Simulation summary

Within r2SCAN meta-GGA, tetragonal CeAuN (#129) is found to have a cell volume per atom of 19.0 Å³ per atom.
tetragonal ScFePt2 (#123) was studied in r2SCAN meta-GGA, where its cell volume per atom equals 15.4 Å³ per atom.
Within r2SCAN meta-GGA, TlSc2IO8 (Cmmm) is found to have a cell volume per atom of 12.4 Å³ per atom.
Within r2SCAN meta-GGA, monoclinic Nd2Ta2O7Cl2 (#12) is found to have a cell volume per atom of 14.7 Å³ per atom.
AgCu2VSe4 (P-42m) was studied in r2SCAN meta-GGA, where its cell volume per atom equals 24.0 Å³ per atom.
Within r2SCAN meta-GGA, orthorhombic Ca2GaSn (#38) is found to have a cell volume per atom of 28.3 Å³ per atom.
Within r2SCAN meta-GGA, tetragonal Ca5Sn3O (#140) is found to have a cell volume per atom of 28.1 Å³ per atom.
rhombohedral Ba3Pd8Bi (#160) was studied in r2SCAN meta-GGA, where its cell volume per atom equals 21.3 Å³ per atom.